Calculated properties

compound & space group & system & theory & remark & result \\
\hline
orthorhombic Hg$_{2}$MgO$_{3}$ & Cmc2$_{1}$ & - & AM05 & - & volume 15.1 Å³/atom \\
In3PSb2 & Imm2 & - & GGA-PBEsol & - & volume 31.3 Å³/atom \\
rhombohedral ScInO$_{3}$ & R3m & - & GGA-PBEsol & - & density 5.393 g/cm³; mean distance to the nearest neighbour 2.081 Å; lattice constant a 3.424 Å; lattice constant c 18.90 Å; mean distance from the Sc site to its 5 nearest neighbours 2.033 Å \\
tetragonal HfGeSi$_{2}$O$_{8}$ & I-4m2 & - & GGA-PBE & - & computed smallest direct gap 1.415 eV \\
tetragonal NbSn$_{2}$LaO$_{6}$ & P4/mmm & - & GGA-PBEsol & - & formation energy -1.79 eV/atom \\
C3Si5 & R3m & - & WC & - & density of states within about 0.2 eV of the Fermi level 0.198 states/eV per atom \\
rhombohedral AlScO$_{3}$ & R3c & -1% uniaxial strain along [1-100] & r²SCAN & - & hole mass (harmonic mean over directions) 1.148 m_e; energy relative to the unstrained cell 0.909 meV/atom; uniaxial stress, positive in tension -3.035 GPa \\
monoclinic ZnCdSSe & Cm & - & SevenNet-l3i5 (machine-learned potential) & - & volume 25.0 Å³/atom \\
Heusler Ni$_{2}$MnGe & Fm-3m & - & GGA-PBE & - & magnetic moment 0.98 μB/atom \\
ordered Ge$_{0.5}$Sn$_{0.5}$Te$_{2}$ & - & freestanding sheet & PBE+D3(BJ) & doubtful & density of states within about 0.2 eV of the Fermi level 0.553 states/eV per atom \\
Ti4Si3Ge & Pmmm & +2% biaxial strain in the (010) plane & optB88-vdW & - & computed band gap 0.00 eV \\
orthorhombic ZnMnCdS$_{3}$ & Imm2 & -1.5% biaxial strain in the (001) plane & PBE+U & - & largest spin moment on one atom 4.462 μB \\